SbAlNP (R3m) (on the lattice of GaAlNP) was studied in LDA, where its lowest q = 0 optical phonon frequency ν_opt (minus sign if imaginary) equals 23.30 1/cm.
Within r2SCAN+rVV10, ZrTiCo2As2 (P-4m2) is found to have a hole eff. mass (directional harmonic avg.) of 1.062 m_0.
Experimentally, W (Im-3m) has a bulk modulus of 311 GPa (293 K). Within PBEsol, W (Im-3m) is found to have a bulk modulus B_0 of 335 GPa.
Within PBEsol, Cu2MnN2 (P-3m1) is found to have a mass density of 7.417 g/cm3, an avg. NN distance r_NN of 2.019 Å, a cell length a of 2.854 Å, a cell parameter along the c axis of 6.664 Å and a mean distance between the copper site and the 3 closest atoms of 2.094 Å.